CaNbO6Ta [Pna2_1]; r2SCAN; bulk modulus: 138 GPa
MoO9Te3 [P31c], (10-10) facet; r²SCAN+rVV10; E_surf: 0.55 J m-2
PbSb2 [P4/nmm]; r²SCAN+rVV10; principal plasma energy ratio ħω_p,mid/ħω_p,max: 0.62; total solar absorptance of a smooth, flat surface: 11 %; T_vis (daylight, 10 nm thick film): 20 %; plasmonic FOM (−Re ε/Im ε) at 633 nm: 2.73; R(633 nm): 89 %; reflectance difference between polarizations at 633 nm: 4 points
S2Sc2Se2Te3Y2 [P-1], temperature: 600, bands: hse06, carriers: holes, doping: 19; phonons at Γ and the response to a field (r²SCAN); static dielectric constant ε_s (AMSET input): 31.6
Si2Te3 [C2/c]; phonons at Γ and the response to a field (r²SCAN+rVV10); static dielectric constant ε_s (AMSET input): 8.4; effective polar optical phonon energy: 24 meV
Bi2CaHg2Na2Sr [I-42d], temperature: 300, bands: hse06, carriers: holes, doping: 19; strained cells' levels (r²SCAN, without spin-orbit coupling); hole deformation potential: 1.5 eV
HgMg5S6 [C2/c]; r2SCAN; net magnetic moment μ: 0.00 μB/atom
AlBa2O5Y [P2_1/m], (001) facet; r2SCAN; E_surf: 1.18 J m-2
HgS2Zn [I-42d]; r²SCANh; calculated minimum vertical gap between the valence and conduction bands: 1.58 eV; calculated band-gap energy (incl. SOC): 1.57 eV; D_calc: 6.11 g/cm3; energy relative to competing phases: 19 meV/atom
Zn6Ge5SiAs12 [I-4]; HSE06; calculated minimum vertical gap between the valence and conduction bands: 0.96 eV
SSe3 [P3_121], temperature: 600, bands: hse06, doping: 19; Boltzmann transport at a constant relaxation time (r²SCAN's bands fitted to HSE06's, with spin-orbit coupling); Seebeck coefficient at 600 K and an electron concentration of 10¹⁹ cm⁻³ in the constant relaxation time approximation: -383 μV K⁻¹; conductivity mass of electrons (n = 10¹⁹ cm⁻³, T = 600 K): 0.55 m_e; N_v*K* for 10¹⁹ electrons/cm³ at T = 600 K: 2.4; maximum n-type power factor at 600 K (τ = 10 fs): 26.1 μW/(cm K²); peak thermoelectric power factor (PF) for electrons along the most favorable axis at 600 K with a constant relaxation time of 10 fs: 41.6 μW/(cm K²); thermoelectric power factor (PF) anisotropy ratio, best/worst axis, with electron doping optimized for the best axis (T = 600 K): 2.3
sodium trisulfide (Na2S3) [C2]; r²SCAN+rVV10; net magnetic moment μ: 0.00 μB/atom